Sr2RuO2S2 (Imm2) / rSCAN (remark: doubtful: it includes the strain energy of another functional's geometry) / formation enthalpy: -1.75 eV/atom
CaMn2Ga3 (Cmcm) / PBE / formation enthalpy: -0.20 eV/atom
ScAgTi2O6 (I-42m) / MS2 (remark: doubtful: it includes the strain energy of another functional's geometry) / formation enthalpy: -2.74 eV/atom
TaPtTe4 (P2/m) / PET-MAD-S 1.6 (machine-learned potential) (remark: doubtful: it includes the strain energy of another functional's geometry) / formation enthalpy: -0.31 eV/atom
LaSbAl2O6 (R32) / PBEsol / formation enthalpy: -2.77 eV/atom
AuPdSn2 (P-31m) / PBE / formation enthalpy: -0.26 eV/atom
HfSi3O8 (C2) / PBE (remark: doubtful: it includes the strain energy of another functional's geometry) / formation enthalpy: -2.86 eV/atom
FeCoNi2 (Cm) / MACE-MPA-0 (machine-learned potential) / formation enthalpy: -0.02 eV/atom
Cu3Sb2P4 (P-43m) / PBEsol / formation enthalpy: 0.39 eV/atom
InGaAsSb (Pmm2) / MS2 (remark: doubtful: it includes the strain energy of another functional's geometry) / formation enthalpy: -0.15 eV/atom
Cu2KSe2 (I4/mmm) / PBEsol / formation enthalpy: -0.53 eV/atom
KLaTi2O6 (Amm2) / r2SCAN / formation enthalpy: -3.35 eV/atom
Mo3ReS5Se3 (P3m1) / r2SCAN+D3(BJ) / formation enthalpy: -0.77 eV/atom
W2Nb2GeSi7 (Pm) / MACE-MPA-0 (machine-learned potential) / formation enthalpy: -0.38 eV/atom
Sr2OBr2 (Cmmm) / PBEsol / formation enthalpy: -2.37 eV/atom
LuYTi2O6 (P4/mmm) / SevenNet-0 (machine-learned potential) / formation enthalpy: -2.92 eV/atom
Y4OsCo6Sn6 (Im-3m) / PBE / formation enthalpy: -0.32 eV/atom
Y3ScIn4Ga4N12 (P3m1) / PBEsol / formation enthalpy: -0.56 eV/atom
AuAgSn2 (P3m1) / PET-OMat-S (machine-learned potential) / formation enthalpy: -0.10 eV/atom
PdPt2Ni9 (Cmmm) / PBE / formation enthalpy: -0.04 eV/atom
Fe3Co2Pd (P-3m1) / MACE-MPA-0 (machine-learned potential) / formation enthalpy: 0.03 eV/atom
Ge2HfTiO6 (P4/mmm) / PBEsol / formation enthalpy: -2.15 eV/atom
Ga2TeSe (P-6m2) / PET-OMAD-S+D3(BJ) (machine-learned potential) / formation enthalpy: -0.36 eV/atom
AlGaAs2 (F-43m) / PET-OMat-S (machine-learned potential) / formation enthalpy: -0.41 eV/atom